Computed values

Within HSE06, the oxygen-vacancy–hydrogen complex near the interface of m-HfO2(001) grown on a-SiO2 (distance to interface 2 = 0.5 Å, in m-HfO2) (remark: one site in one model; not checked against measurements) is found to have a binding energy (positive if bound) relative to interstitial H 3.2 Å into the amorphous SiO2 (Fermi level at the CBM of monoclinic HfO2) of 1.16 eV.